ordered In<sub>0.25</sub>Sc<sub>0.75</sub>N [R3m, no. 160] by GW (G0W0 from r2SCAN) => computed band gap 2.66 eV
CrAsSe [Pca2<sub>1</sub>, no. 29], parallel spins by HSE => maximum atom-resolved spin moment 3.137 μ_B
SrCu<sub>2</sub>O<sub>2</sub> [I4<sub>1</sub>/amd, no. 141], +3% biaxial strain parallel to (100) by r²SCAN (remark: doubtful) => electron effective mass m* 1.29 m_0
Ag<sub>5</sub>BiO<sub>5</sub> [C2/m, no. 12], +0.8% biaxial strain parallel to (001) by r²SCAN => DOS within ~0.4 eV of E<sub>F</sub> 0.344 states/eV per atom, elastic strain energy 0.611 meV/atom, average of the two in-plane principal stresses (tension taken as positive) 0.957 GPa